First-principles data

EAM (force field) predicts that AgNi (P3m1) has a mean atomic volume of 14.5 Å³ per atom.

GGA-PBE predicts that In3GaO6 (R3) has a lowest Γ-point phonon frequency excluding acoustic modes (imaginary reported as negative) of 120.6 cm^-1.

r²SCAN predicts that CoCaCr4O8 (F-43m) (remark: not the ground state) has a mean atomic volume of 11.1 Å³ per atom.

PW91 gives MgCuPCl (Pmm2) (-0.75% uniaxial strain along [100]) a D(E) averaged from about 0.2 eV below to about 0.2 eV above E_F of 0.246 states/eV per atom, a mean Fermi velocity ⟨v_F⟩ of 4.677 10⁵ m/s, a strain-induced change in total energy of 0.143 meV/atom and a uniaxial normal stress (compression negative) of -0.336 GPa.

r²SCAN predicts that LaIr3 (R-3m) has a mean atomic volume of 18.6 Å³ per atom.

PBE+D3(BJ) gives Sn3S4Se2 (P-3m1) a hole effective mass (harmonic mean over directions) of 0.581 m₀.

r²SCAN gives WRe3O12 (Pmm2) a calculated bandgap of 0.00 eV.

GFN1-xTB (tight binding) gives SnSiGe2 (C2/m) a mean atomic volume of 25.4 Å³ per atom.

r²SCAN gives Al4PSbAs2 (I-4) (+0.8% biaxial strain in the (110) plane) a length of lattice vector a of 5.761 angstrom, a c lattice constant of 11.58 angstrom, a mass density of 3.549 g/cm³, an avg. NN distance r_NN of 2.456 angstrom, a smallest first-neighbour distance of antimony of 2.625 angstrom and a maximum first-shell Sb–neighbour separation r_max of 2.634 angstrom.

DFT-LDA predicts that TeMoO6 (P4/mbm) has a heat of formation of -1.62 eV per atom.

PBE0@PBE gives Na2GeS3 (Cmc21) a calculated direct gap E_g,dir of 4.332 eV.

MACE-MPA-0 (machine-learned potential) gives ZrWS2 (Pmm2) a mean atomic volume of 15.9 Å³ per atom.

GGA-PBE predicts that Ti4CN3 (P4/mmm) has a calculated bandgap of 0.00 eV.

DFT-LDA predicts that Ca2LaNbO6 (Pmm2) (remark: doubtful) has a hole effective mass (harmonic mean over directions) of 2.901 m₀.

PET-MAD-S 1.6 (machine-learned potential) predicts that NaAg3Al (P6/mmm) has a lowest Γ-point phonon frequency excluding acoustic modes (imaginary reported as negative) of 55.97 cm^-1.

PET-OMAD-S (machine-learned potential) gives MgBi (P-6m2) (+2% biaxial strain in the (0001) plane, other dimensions held) (remark: without LO-TO splitting) a maximum zone-center phonon frequency (no LO-TO splitting) of 191 cm^-1.